Simulation summary

- Ca2BiScO6 (P21/c): r²SCAN bulk/shear modulus ratio 1.81, longitudinal speed of sound 6.75 km s⁻¹, transverse wave speed c_T 3.80 km s⁻¹, average sound velocity 4.23 km s⁻¹, Debye temperature 538 K, κ_min 1.5 W/m-K
- BiScO3 (bismuth scandate) (P21/c): r²SCAN bulk/shear modulus ratio 1.72, longitudinal speed of sound 4.52 km s⁻¹, transverse wave speed c_T 2.59 km s⁻¹, average sound velocity 2.87 km s⁻¹, Debye temperature 355 K, κ_min 0.93 W/m-K
- MnFeGe (P-3m1): r²SCAN (remark: metallic, and in good metals electrons carry most of the heat) bulk/shear modulus ratio 1.71, longitudinal speed of sound 4.70 km s⁻¹, transverse wave speed c_T 2.69 km s⁻¹, average sound velocity 2.99 km s⁻¹, Debye temperature 378 K, κ_min 1.0 W/m-K
- Mg17Ga12 (I-43m): r²SCAN (remark: metallic, and in good metals electrons carry most of the heat) bulk/shear modulus ratio 2.46, longitudinal speed of sound 4.61 km s⁻¹, transverse wave speed c_T 2.37 km s⁻¹, average sound velocity 2.65 km s⁻¹, Debye temperature 295 K, κ_min 0.72 W/m-K
- La3ScSn2 (Immm): r²SCAN (remark: metallic, and in good metals electrons carry most of the heat) bulk/shear modulus ratio 1.88, longitudinal speed of sound 3.81 km s⁻¹, transverse wave speed c_T 2.12 km s⁻¹, average sound velocity 2.36 km s⁻¹, Debye temperature 221 K, κ_min 0.44 W/m-K
- CeOs2Si2 (I4/mmm): r²SCAN (remark: metallic, and in good metals electrons carry most of the heat) bulk/shear modulus ratio 1.69, longitudinal speed of sound 4.98 km s⁻¹, transverse wave speed c_T 2.87 km s⁻¹, average sound velocity 3.18 km s⁻¹, Debye temperature 367 K, κ_min 0.89 W/m-K
- Co2AlO4 (Imma): r²SCAN+U bulk/shear modulus ratio 2.25, longitudinal speed of sound 8.04 km s⁻¹, transverse wave speed c_T 4.25 km s⁻¹, average sound velocity 4.75 km s⁻¹, Debye temperature 668 K, κ_min 2.1 W/m-K
- BaZrWN4 (P21/m): r²SCAN bulk/shear modulus ratio 3.79, longitudinal speed of sound 3.95 km s⁻¹, transverse wave speed c_T 1.75 km s⁻¹, average sound velocity 1.97 km s⁻¹, Debye temperature 228 K, κ_min 0.62 W/m-K
- CrHf3Se6 (R-3): r²SCAN (remark: metallic, and in good metals electrons carry most of the heat) bulk/shear modulus ratio 1.36, longitudinal speed of sound 3.53 km s⁻¹, transverse wave speed c_T 2.15 km s⁻¹, average sound velocity 2.38 km s⁻¹, Debye temperature 248 K, κ_min 0.54 W/m-K
- C16H4F10N4 (P-1): r²SCAN+rVV10 bulk/shear modulus ratio 1.99, longitudinal speed of sound 3.60 km s⁻¹, transverse wave speed c_T 1.98 km s⁻¹, average sound velocity 2.20 km s⁻¹, Debye temperature 302 K, κ_min 0.89 W/m-K
- Ca2YWO6 (P21/c): r²SCAN+U bulk/shear modulus ratio 2.13, longitudinal speed of sound 6.51 km s⁻¹, transverse wave speed c_T 3.50 km s⁻¹, average sound velocity 3.91 km s⁻¹, Debye temperature 495 K, κ_min 1.4 W/m-K
- Y4Ni2AlGe4 (C2/m): r²SCAN (remark: metallic, and in good metals electrons carry most of the heat) bulk/shear modulus ratio 1.54, longitudinal speed of sound 5.43 km s⁻¹, transverse wave speed c_T 3.20 km s⁻¹, average sound velocity 3.55 km s⁻¹, Debye temperature 394 K, κ_min 0.92 W/m-K
- BaSrNi2As4 (Amm2): r²SCAN (remark: metallic, and in good metals electrons carry most of the heat) bulk/shear modulus ratio 2.72, longitudinal speed of sound 4.19 km s⁻¹, transverse wave speed c_T 2.08 km s⁻¹, average sound velocity 2.34 km s⁻¹, Debye temperature 253 K, κ_min 0.61 W/m-K
- HfTi2Se4 (C2/m): r²SCAN bulk/shear modulus ratio 1.59, longitudinal speed of sound 4.27 km s⁻¹, transverse wave speed c_T 2.50 km s⁻¹, average sound velocity 2.77 km s⁻¹, Debye temperature 299 K, κ_min 0.68 W/m-K
- Tl2Au4S3 (Pmmn): r²SCAN bulk/shear modulus ratio 2.84, longitudinal speed of sound 2.04 km s⁻¹, transverse wave speed c_T 1.00 km s⁻¹, average sound velocity 1.12 km s⁻¹, Debye temperature 115 K, κ_min 0.27 W/m-K
- Ca3Mg2Fe(CO3)6 (P-1): r²SCAN+U bulk/shear modulus ratio 2.34, longitudinal speed of sound 7.19 km s⁻¹, transverse wave speed c_T 3.75 km s⁻¹, average sound velocity 4.20 km s⁻¹, Debye temperature 566 K, κ_min 1.7 W/m-K
- V6PtSn (Pm-3): r²SCAN (remark: metallic, and in good metals electrons carry most of the heat) bulk/shear modulus ratio 1.79, longitudinal speed of sound 5.52 km s⁻¹, transverse wave speed c_T 3.12 km s⁻¹, average sound velocity 3.47 km s⁻¹, Debye temperature 423 K, κ_min 1.1 W/m-K
- BiMg2O2(PO4) (Pnma): r²SCAN bulk/shear modulus ratio 1.91, longitudinal speed of sound 5.68 km s⁻¹, transverse wave speed c_T 3.15 km s⁻¹, average sound velocity 3.51 km s⁻¹, Debye temperature 453 K, κ_min 1.3 W/m-K
- TiGeTe4 (Cmc21): r²SCAN+rVV10 bulk/shear modulus ratio 1.42, longitudinal speed of sound 3.03 km s⁻¹, transverse wave speed c_T 1.82 km s⁻¹, average sound velocity 2.02 km s⁻¹, Debye temperature 197 K, κ_min 0.40 W/m-K
- Ga3VO7 (R3m): r²SCAN bulk/shear modulus ratio 2.62, longitudinal speed of sound 6.98 km s⁻¹, transverse wave speed c_T 3.51 km s⁻¹, average sound velocity 3.93 km s⁻¹, Debye temperature 513 K, κ_min 1.5 W/m-K
- Nb3Pt4Al2 (C2/m): r²SCAN (remark: metallic, and in good metals electrons carry most of the heat) bulk/shear modulus ratio 2.71, longitudinal speed of sound 5.04 km s⁻¹, transverse wave speed c_T 2.50 km s⁻¹, average sound velocity 2.81 km s⁻¹, Debye temperature 334 K, κ_min 0.89 W/m-K
- DyVO4 (I41/a): r²SCAN bulk/shear modulus ratio 2.43, longitudinal speed of sound 6.18 km s⁻¹, transverse wave speed c_T 3.19 km s⁻¹, average sound velocity 3.57 km s⁻¹, Debye temperature 467 K, κ_min 1.4 W/m-K
- Fe3RhAs4 (Pm): r²SCAN (remark: metallic, and in good metals electrons carry most of the heat) bulk/shear modulus ratio 1.31, longitudinal speed of sound 4.83 km s⁻¹, transverse wave speed c_T 2.97 km s⁻¹, average sound velocity 3.28 km s⁻¹, Debye temperature 398 K, κ_min 1.0 W/m-K
- Ni2RuIr (I-4m2): r²SCAN (remark: metallic, and in good metals electrons carry most of the heat) bulk/shear modulus ratio 1.99, longitudinal speed of sound 5.96 km s⁻¹, transverse wave speed c_T 3.27 km s⁻¹, average sound velocity 3.64 km s⁻¹, Debye temperature 471 K, κ_min 1.3 W/m-K
- LaY2Al3 (P4/mmm): r²SCAN (remark: metallic, and in good metals electrons carry most of the heat) bulk/shear modulus ratio 1.68, longitudinal speed of sound 4.92 km s⁻¹, transverse wave speed c_T 2.83 km s⁻¹, average sound velocity 3.14 km s⁻¹, Debye temperature 321 K, κ_min 0.69 W/m-K
- Na2LiBe2F7 (P-421m): r²SCAN bulk/shear modulus ratio 2.54, longitudinal speed of sound 5.10 km s⁻¹, transverse wave speed c_T 2.59 km s⁻¹, average sound velocity 2.90 km s⁻¹, Debye temperature 385 K, κ_min 1.1 W/m-K
- LiTaOsSn (F-43m): r²SCAN bulk/shear modulus ratio 2.12, longitudinal speed of sound 4.84 km s⁻¹, transverse wave speed c_T 2.60 km s⁻¹, average sound velocity 2.90 km s⁻¹, Debye temperature 345 K, κ_min 0.89 W/m-K
- 1:2 ordered perovskite barium magnesium niobate: r²SCAN bulk/shear modulus ratio 1.62, longitudinal speed of sound 6.47 km s⁻¹, transverse wave speed c_T 3.77 km s⁻¹, average sound velocity 4.18 km s⁻¹, Debye temperature 520 K, κ_min 1.4 W/m-K
- Pd3AgB (Amm2): r²SCAN (remark: metallic, and in good metals electrons carry most of the heat) bulk/shear modulus ratio 5.25, longitudinal speed of sound 4.31 km s⁻¹, transverse wave speed c_T 1.68 km s⁻¹, average sound velocity 1.90 km s⁻¹, Debye temperature 234 K, κ_min 0.73 W/m-K
- Nb6FeAs2 (P-62m): r²SCAN (remark: metallic, and in good metals electrons carry most of the heat) bulk/shear modulus ratio 2.26, longitudinal speed of sound 5.95 km s⁻¹, transverse wave speed c_T 3.14 km s⁻¹, average sound velocity 3.51 km s⁻¹, Debye temperature 410 K, κ_min 1.0 W/m-K
- Y3FeSi3 (C2/m): r²SCAN (remark: metallic, and in good metals electrons carry most of the heat) bulk/shear modulus ratio 1.35, longitudinal speed of sound 6.17 km s⁻¹, transverse wave speed c_T 3.77 km s⁻¹, average sound velocity 4.16 km s⁻¹, Debye temperature 455 K, κ_min 1.0 W/m-K
- ScInTe2 (R-3m): r²SCAN+rVV10 bulk/shear modulus ratio 1.50, longitudinal speed of sound 3.48 km s⁻¹, transverse wave speed c_T 2.07 km s⁻¹, average sound velocity 2.29 km s⁻¹, Debye temperature 219 K, κ_min 0.44 W/m-K